Within r²SCAN+SOC, holes in the valence band of CaBa₂C₆O₆N₆ (R3̄) (remark: The holes are so heavy that they may hop rather than move in bands, which the calculation assumes) is found to have a Seebeck coefficient at 300 K (doping 1e+18 per cm³) of 771 μV/K, a Seebeck coefficient at 300 K (doping 1e+19 per cm³) of 573 μV/K, a Seebeck coefficient at 300 K (doping 1e+20 per cm³) of 374 μV/K and a Seebeck coefficient at 300 K (doping 1e+21 per cm³) of 173 μV/K.

Within HSE06+SOC, holes in the valence band of ZnK₄As₂ (R3̄m) is found to have a Seebeck coefficient at 300 K (doping 1e+18 per cm³) of 764 μV/K, a Seebeck coefficient at 300 K (doping 1e+19 per cm³) of 566 μV/K, a Seebeck coefficient at 300 K (doping 1e+20 per cm³) of 368 μV/K and a Seebeck coefficient at 300 K (doping 1e+21 per cm³) of 171 μV/K.

Holes in NbS4 (C2/c) was studied in r²SCAN+SOC (remark: The undoped crystal's own electrons and holes change the coefficient by 10 μV/K or more up to 10¹⁸ per cm³ at 900 K, and the second set's often at heavier doping and lower temperature too. Those values hang on the gap, and on giving electrons and holes the same relaxation time. r2SCAN usually makes a gap too narrow), where its Seebeck coefficient at 300 K (doping 1e+18 per cm³) equals 632 μV/K, its Seebeck coefficient at 300 K (doping 1e+19 per cm³) equals 434 μV/K, its Seebeck coefficient at 300 K (doping 1e+20 per cm³) equals 238 μV/K and its Seebeck coefficient at 300 K (doping 1e+21 per cm³) equals 69 μV/K.

Within r²SCAN+SOC, electron carriers in AlSiSe (R3̄m) is found to have a Seebeck coefficient at 300 K (doping 1e+18 per cm³) of -548 μV/K, a Seebeck coefficient at 300 K (doping 1e+19 per cm³) of -350 μV/K, a Seebeck coefficient at 300 K (doping 1e+20 per cm³) of -163 μV/K and a Seebeck coefficient at 300 K (doping 1e+21 per cm³) of -39 μV/K.

Holes in the valence band of In₃Y₂LaTe₆ (C2/m) was studied in HSE06+SOC, where its Seebeck coefficient at 300 K (doping 1e+18 per cm³) equals 256 μV/K, its Seebeck coefficient at 300 K (doping 1e+19 per cm³) equals 97 μV/K and its Seebeck coefficient at 300 K (doping 1e+20 per cm³) equals 26 μV/K.

Holes in the valence band of Na₂Sb₂C₂O₄F₆ (C2/c) was studied in HSE06+SOC, where its Seebeck coefficient at 300 K (doping 1e+18 per cm³) equals 666 μV/K, its Seebeck coefficient at 300 K (doping 1e+19 per cm³) equals 468 μV/K, its Seebeck coefficient at 300 K (doping 1e+20 per cm³) equals 270 μV/K and its Seebeck coefficient at 300 K (doping 1e+21 per cm³) equals 88 μV/K.

Within HSE06+SOC, holes in the valence band of low-temperature monoclinic barium bismuthate (P2₁/c) is found to have a Seebeck coefficient at 300 K (doping 1e+18 per cm³) of 628 μV/K, a Seebeck coefficient at 300 K (doping 1e+19 per cm³) of 430 μV/K, a Seebeck coefficient at 300 K (doping 1e+20 per cm³) of 233 μV/K and a Seebeck coefficient at 300 K (doping 1e+21 per cm³) of 62 μV/K.

Holes in the valence band of Sb₄Se₃ (R3̄m) was studied in r²SCAN+SOC (remark: The undoped crystal's own electrons and holes change the coefficient by 10 μV/K or more up to 10¹⁹ per cm³ at 300 K, up to 10²⁰ at 600 K and up to 10²⁰ at 900 K, and the second set's often at heavier doping and lower temperature too. Those values hang on the gap, and on giving electrons and holes the same relaxation time. r2SCAN usually makes a gap too narrow. HSE06 gives these bands a gap of 0.04 eV), where its Seebeck coefficient at 300 K (doping 1e+18 per cm³) equals 77 μV/K, its Seebeck coefficient at 300 K (doping 1e+19 per cm³) equals 149 μV/K, its Seebeck coefficient at 300 K (doping 1e+20 per cm³) equals 71 μV/K and its Seebeck coefficient at 300 K (doping 1e+21 per cm³) equals 14 μV/K.

Within HSE06+SOC, electrons in GeRuS (Pmn21) is found to have a Seebeck coefficient at 300 K (doping 1e+18 per cm³) of -522 μV/K, a Seebeck coefficient at 300 K (doping 1e+19 per cm³) of -327 μV/K, a Seebeck coefficient at 300 K (doping 1e+20 per cm³) of -156 μV/K and a Seebeck coefficient at 300 K (doping 1e+21 per cm³) of -58 μV/K.

Within r²SCAN+SOC, holes in the valence band of GaY₃O₆ (Cmc2₁) is found to have a Seebeck coefficient at 300 K (doping 1e+18 per cm³) of 667 μV/K, a Seebeck coefficient at 300 K (doping 1e+19 per cm³) of 469 μV/K, a Seebeck coefficient at 300 K (doping 1e+20 per cm³) of 271 μV/K and a Seebeck coefficient at 300 K (doping 1e+21 per cm³) of 80 μV/K.

Electron carriers in GaScZnO₄ (R3m) was studied in r²SCAN+SOC, where its Seebeck coefficient at 300 K (doping 1e+18 per cm³) equals -364 μV/K, its Seebeck coefficient at 300 K (doping 1e+19 per cm³) equals -178 μV/K and its Seebeck coefficient at 300 K (doping 1e+20 per cm³) equals -52 μV/K.

Within HSE06+SOC, holes in the valence band of yttrium oxyfluoride (YOF) (Pnma) is found to have a Seebeck coefficient at 300 K (doping 1e+18 per cm³) of 672 μV/K, a Seebeck coefficient at 300 K (doping 1e+19 per cm³) of 474 μV/K, a Seebeck coefficient at 300 K (doping 1e+20 per cm³) of 281 μV/K and a Seebeck coefficient at 300 K (doping 1e+21 per cm³) of 134 μV/K.

Electron carriers in ScBaSe₂F (P4/mmm) was studied in HSE06+SOC, where its Seebeck coefficient at 300 K (doping 1e+18 per cm³) equals -408 μV/K, its Seebeck coefficient at 300 K (doping 1e+19 per cm³) equals -218 μV/K and its Seebeck coefficient at 300 K (doping 1e+20 per cm³) equals -73 μV/K.

Holes in the valence band of SmSI-type hafnium nitride chloride was studied in r²SCAN+SOC, where its Seebeck coefficient at 300 K (doping 1e+18 per cm³) equals 509 μV/K, its Seebeck coefficient at 300 K (doping 1e+19 per cm³) equals 313 μV/K, its Seebeck coefficient at 300 K (doping 1e+20 per cm³) equals 136 μV/K and its Seebeck coefficient at 300 K (doping 1e+21 per cm³) equals 34 μV/K.

Electron carriers in AgAs₂ (P2₁/c) was studied in r²SCAN+SOC (remark: The undoped crystal's own electrons and holes change the coefficient by 10 μV/K or more up to 10¹⁸ per cm³ at 600 K and up to 10¹⁹ at 900 K, and the second set's often at heavier doping and lower temperature too. Those values hang on the gap, and on giving electrons and holes the same relaxation time. r2SCAN usually makes a gap too narrow. HSE06 gives these bands a gap of 0.95 eV), where its Seebeck coefficient at 300 K (doping 1e+18 per cm³) equals -452 μV/K, its Seebeck coefficient at 300 K (doping 1e+19 per cm³) equals -263 μV/K, its Seebeck coefficient at 300 K (doping 1e+20 per cm³) equals -130 μV/K and its Seebeck coefficient at 300 K (doping 1e+21 per cm³) equals -45 μV/K.

Electron carriers in WLuO₄Cl (P1̄) was studied in r²SCAN+SOC, where its Seebeck coefficient at 300 K (doping 1e+18 per cm³) equals -568 μV/K, its Seebeck coefficient at 300 K (doping 1e+19 per cm³) equals -370 μV/K, its Seebeck coefficient at 300 K (doping 1e+20 per cm³) equals -184 μV/K and its Seebeck coefficient at 300 K (doping 1e+21 per cm³) equals -62 μV/K.